Calculated properties

formula  symmetry  system  theory  remark  result
formation of MoON* and H<sub>2</sub>O* from MoO(OH)N* and H* on the (001) facet of β-Mo<sub>2</sub>N terminated by both molybdenum and nitrogen  -  -  optB88-vdW//rev-vdW-DF2  the same calculation in rev-vdW-DF2 missed its lab check; the saddle is only one stage's, and another may be higher; DFT didn't follow the whole path  E<sub>a</sub> relative to separately adsorbed reactants 1.82 eV
monoclinic HfO<sub>2</sub>  P2<sub>1</sub>/c  (H<sub>i</sub>–F<sub>i</sub>) defect complex, charge -1, spin 1/2, about C1 symmetry, nucleus: Hf with 7 O at 2.07 to 2.25 Å, 3.19 Å from the atom with the most spin  PBEsol on HSE06 geometries  this charge is never the stable one  spin density integrated over the atom's Voronoi cell 0.138 electrons
rutile-type TiO<sub>2</sub> with 1 substitutional Ba on the Ti sublattice and 1 vacancy on the O sublattice per 8-formula-unit cell  -  lowest arrangement found, stress-free, space group Cm, the ideal rutile cell's axes a ≤ b  PBEsol on r2SCAN+rVV10 geometries  this method missed its lab check; the rutile cell is partly reconstructed  ε<sub>∞</sub>,aa 5.24; optical dielectric constant along the b axis 5.24; c-axis electronic dielectric constant 5.74
cyclo[CH(SiCl<sub>3</sub>)CHCHCHCH](ads) on RhSi(011) (Si-terminated, MnP prototype, b < a < c)  -  -  rev-vdW-DF2  -  adsorption zero-point energy difference, adsorbed minus free state 0.03 eV; adsorbate net charge from Bader charge analysis -1.18 e; ΔΦ upon adsorption (1 adsorbate per 1.58 nm²) 0.14 eV; harmonic ν<sub>max</sub> of the adsorbate 3105 1/cm
one Nb atom on free-standing pristine monolayer 1H-NbS2  -  where it lands  rev-vdW-DF2  -  q<sub>Bader</sub>(Nb) 1.23 e; Hirshfeld atomic spin moment, Nb 0.00 μB; total magnetisation 0 μB; shortest Nb-S distance 2.28 Å; d(Nb-Nb)_min 2.99 Å
W(NtBu)2(NMe2)2 adsorbed on bare Ir(111)  -  coverage 0.63 per nm², intact  vdW-DF2  the same calculation in r2SCAN+rVV10 missed its lab check  electronic adsorption energy ΔE<sub>ads</sub>, exothermic negative -1.59 eV
amorphous SiO<sub>2</sub> with 4.1 F/nm²  -  ligand transfer F* + Al(CH3)3 → CH3* + AlF(CH3)2, which hands CH3 to a top Si atom (originally bonded to 3 O and 1 F), 1.45 nm² cell  transition-state theory on r2SCAN+rVV10  this method missed its lab check on barriers; one patch of a glass that a learned potential made  log10 of the reaction rate per free site (s⁻¹) from the gas at 1 Torr and 150 °C -4.4; log10 of the reaction rate per free site (s⁻¹) from the gas at 1 Torr and 250 °C -3.7; log10 of the reaction rate per free site (s⁻¹) from the gas at 1 Torr and 350 °C -3.3; base-10 logarithm of the forward rate constant in s⁻¹ at 150 °C, with the adsorbed state as the initial state 0.5; base-10 logarithm of the forward rate constant in s⁻¹ at 250 °C, with the adsorbed state as the initial state 2.4; base-10 logarithm of the forward rate constant in s⁻¹ at 350 °C, with the adsorbed state as the initial state 3.7
TiSi<sub>2</sub> (titanium silicide)  Fddd  random substitution of silicon by germanium, 11.9 per 100 lattice sites, or 18% of the Si sites  LDA on PBEsol geometries  -  DOS at E<sub>F</sub> 0.39 states/(eV atom)
monoclinic Ga<sub>2</sub>O<sub>3</sub>  -  (Va<sub>Ga</sub>–Ge<sub>Ga</sub>) defect complex, charge -1, spin 1/2, on the Ga site with 4 O at a mean 1.84 Å and the Ga site with 4 O at a mean 1.84 Å, about Cs symmetry, nucleus: Ga with 4 O at 1.83 to 1.87 Å, 4.14 Å from the atom with the most spin, mean of 2 alike  r2SCAN on HSE06 geometries  this charge is never the stable one; the isotropic part lacks core polarization; in a test radical the isotropic part was over 25% off the all-electron value  A<sub>iso</sub>(⁶⁹Ga) -10.5 MHz; axial hyperfine coupling constant b of ⁶⁹Ga (with A∥ = a + 2b) 0.86 MHz
anatase TiO<sub>2</sub> supercell of 8 formula units with 2 Y and 1 W substituting for Ti  -  lowest arrangement found, stress-free, space group P1, the ideal anatase cell's axes a ≤ b, single domain at 0 K and fixed strain  r2SCAN+rVV10 with its own Born charges and ε∞  this method missed its lab check; the anatase cell is partly reconstructed; functionals disagree over twofold along one direction  ε<sub>s</sub> along a 29.6; static permittivity in the b direction 36.7; static permittivity parallel to the c axis 16.2
gas-phase dissociation Ga(CH2tBu)Cl2⁻ → GaCl2⁻ + CH2tBu  -  -  ωB97M-V//ωB97X-D3(BJ)  not checked against measurements  0 K dissociation energy 1.20 eV
SiCl<sub>4</sub> on unpassivated GaAs(110)  -  coverage 0.74 per nm², intact  ωB97M-V//r2SCAN+rVV10  the same calculation in r2SCAN+rVV10 missed its lab check; at best metastable, as a reacted form is lower in r2SCAN+rVV10  electronic adsorption energy ΔE<sub>ads</sub>, exothermic negative -0.59 eV